crystal & symmetry & system & functional & bulk positron lifetime [ps] \\
\hline
BaZrN2 & P4/nmm & - & r2SCAN, with the LDA for the positron & 175 \\
SrNb$_{2}$O$_{4}$ & Pbcm & - & r2SCAN, with the LDA for the positron & 184 \\
Co2FeGa & Fm-3m & vacancy: Co & r2SCAN, with the LDA for the positron & 98 \\
CoIr$_{2}$ & Immm & - & r2SCAN, with the LDA for the positron & 91 \\